## ordered Al$_{0.5}$In$_{0.5}$N (space group Pmc2$_{1}$, orthorhombic)
vdW-DF3-opt2 results
volume per atom: 13.0 Å3/atom

## La$_{2}$Ag$_{2}$SiSn (space group P3m1, trigonal)
optB88-vdW results
density of states N(E) averaged over approximately E$_{F}$ ± 0.2 eV: 0.255 states/eV per atom

## Pt$_{3}$Zn (space group I4/mmm, tetragonal)
DFT (r2SCAN) results
density: 18.16 g/cm³
⟨d$_{NN}$⟩: 2.750 Å
a-axis lattice constant: 3.934 Å
lattice parameter c: 7.690 Å
average distance from the Pt site to its 12 nearest neighbors: 2.761 Å

## bismuthinite (Bi2S3) (space group Pnma)
r²SCAN+D3(BJ)-ATM results
calculated bandgap: 1.66 eV
lab value: band gap 1.3 eV (direct)

## InCl$_{2}$Br (space group C2/m, monoclinic), shear strain of +1.5% between the [010] and [001] directions
HSE06+D3 results
minimum optical phonon frequency ω$_{min}$ at the Γ point (imaginary modes negative): 54.78 cm^-1

## BaSrH3Br (space group C2/m)
DFT-PBEsol results
volume per atom: 19.0 Å3/atom

## Na$_{2}$TlInBr$_{4}$ (space group P2/m, monoclinic), uniaxial strain ε = -3% along [100]
MACE-MPA-0 (machine-learned potential) results
energy relative to the unstrained structure: 1.282 meV/atom
uniaxial tensile stress (negative in compression): -0.401 GPa

## Ca$_{2}$Co$_{2}$Ge$_{2}$C (space group C2/m, monoclinic)
DFT-PBEsol results
volume per atom: 16.0 Å3/atom

## D019 YMg$_{3}$
DFT-PBEsol results
density of states N(E) averaged over approximately E$_{F}$ ± 0.2 eV: 0.850 states/eV per atom
polycrystalline shear modulus in the Voigt-Reuss-Hill approximation: 21.17 GPa
modulus of elasticity (Hill average): 54.48 GPa
elastic modulus C$_{11}$: 71.59 GPa
elastic modulus C$_{12}$: 36.02 GPa
elastic modulus C$_{13}$: 19.37 GPa

## PtPdTe$_{3}$S (space group P3m1, trigonal)
HSE06+D3(BJ) results
volume per atom: 21.0 Å3/atom

## perovskite lanthanum scandate, (001) in-plane biaxial strain of +1.6%, no out-of-plane cell relaxation
DFT-PBEsol results
energy relative to the unstrained structure: 7.354 meV/atom
mean in-plane stress (negative in compression): 5.438 GPa

## Ni$_{3}$In$_{2}$Sb (space group P6/mmm, hexagonal)
DFT-PBEsol results
density of states N(E) averaged over approximately E$_{F}$ ± 0.2 eV: 0.672 states/eV per atom
polycrystalline shear modulus in the Voigt-Reuss-Hill approximation: 48.05 GPa
modulus of elasticity (Hill average): 127.6 GPa
elastic modulus C$_{11}$: 191.7 GPa
elastic modulus C$_{12}$: 118.9 GPa
elastic modulus C$_{13}$: 70.44 GPa

## Al$_{2}$At$_{3}$ (space group I4$_{1}$/amd, tetragonal)
DFT (r2SCAN) results
remark: doubtful: the k-mesh, or the interpolation on it, may be too coarse
density of states N(E) averaged over approximately E$_{F}$ ± 0.2 eV: 0.445 states/eV per atom

## KGaPH (space group P3m1, trigonal)
DFT (r2SCAN) results
E$_{form}$: -0.50 eV atom⁻¹

## Ta3VNb2Ru2 (space group Fmmm)
DFT-PBEsol results
density of states N(E) averaged over approximately E$_{F}$ ± 0.4 eV: 0.614 states/eV per atom
polycrystalline shear modulus in the Voigt-Reuss-Hill approximation: 99.46 GPa
modulus of elasticity (Hill average): 261.5 GPa
highest Gamma-point phonon wavenumber of the calculated cell: 276.1 cm^-1
excess enthalpy over a mechanical mixture of P4/mmm Ta$_{2}$NbRu and P4/mmm V$_{2}$NbRu: 28.70 meV/atom
Poisson's ratio ν$_{H}$ in the Hill approximation: 0.315

## PtNbSe$_{4}$ (space group P2/m, monoclinic), keeping the ZrNbSe$_{4}$ lattice
r²SCAN+D3(BJ) results
minimum optical phonon frequency ω$_{min}$ at the Γ point (imaginary modes negative): -119.7 cm^-1